Simulation summary

When hafnium at the aluminum position in zinc-blende AlAs is calculated with DD-RSH-CAM (remark: a further charge may be stable; this method missed its lab check), the highest stable charge is 1 e and the lowest stable charge is 0.00 e.

When AlH2F* dissociation to AlHF* + H* on the IrAl(110) surface exposing both Al and Ir is calculated with harmonic transition-state theory on r2SCAN+rVV10//rev-vdW-DF2 (remark: the same calculation in rev-vdW-DF2 missed its lab check on barriers), the log10 of the reaction probability per collision from the gas (300 °C) is 0.0.